Computed values

Fe4Ni3 (I4/mmm) by DFT (r2SCAN) => calculated band gap Eg 0.00 eV